SnSiO4 in P-421m, neutral Si vacancy, 24-atom cell, from the pure elements; MACE-MPA-0 (machine-learned potential); energy of formation 12.74 eV
Ga6AlAs6Sb in P1, No. 1, Al_Ga^× (site 1 of 6), pure-element reservoirs, 28-atom supercell; RPBE (remark: doubtful: it includes the strain energy of another functional's geometry); energy of formation -0.23 eV
InGaAs2 (indium gallium arsenide) in P3m1, No. 156, V_In^× (site 1 of 3), pure-element reservoirs, 48-atom supercell; r2SCAN+D4 (remark: doubtful: it includes the strain energy of another functional's geometry); energy of formation 3.29 eV
Ga6P3As2Sb in P3m1, No. 156, V_Ga^× (next to 1 As and 3 P), pure-element reservoirs, 36-atom supercell; DFT (PBE); energy of formation 3.22 eV
Cd6SSe5 in P3m1, No. 156, V_Cd^× (site 6 of 6), pure-element reservoirs, 36-atom supercell; PBE+D3 (remark: doubtful: it includes the strain energy of another functional's geometry); energy of formation 3.16 eV
CuPt-ordered Ga2PAs, As_Ga^× (next to 3 As and 1 P), pure-element reservoirs, 28-atom supercell; DFT-LDA (remark: doubtful: it includes the strain energy of another functional's geometry); energy of formation 2.07 eV
ScIn2Al3N6 in P31m, neutral In vacancy, 36-atom cell, from the pure elements; DFT (PBEsol); energy of formation 6.22 eV
HfSTe, V_S^× in a sheet, pure-element reservoirs, 36-atom supercell; DFT (PBEsol) (remark: doubtful); energy of formation 4.07 eV
HgCd3S3Se in P3m1, neutral S-on-Hg antisite, 32-atom cell, from the pure elements; r2SCAN meta-GGA (remark: doubtful: two programs disagree under PBEsol); energy of formation 1.73 eV
Mg2Ni3Ga in R-3m, neutral Mg vacancy, 24-atom cell, from the pure elements; DFT (PBEsol); energy of formation 2.17 eV
6H-ZnS, V_Zn^× (site 2 of 3), supercell size: 36 atoms, chemical potential limit: S-rich; PBE+D4 (remark: doubtful: it includes the strain energy of another functional's geometry); energy of formation 1.96 eV
Ge9Si in R3m, No. 160, Cu_i^×, supercell size: 40 atoms, chemical potential limit: Si-rich; DFT-LDA (remark: doubtful: it includes the strain energy of another functional's geometry); energy of formation 1.35 eV